Calculated properties

Crystal & Symmetry & Case & Theory & Defect formation energy [eV] \\
\hline
AlTaO4 (aluminum tantalum oxide) & C2/m, No. 12 & V_{Al}^0 defect, Al-rich & r2SCAN & 13.51 \\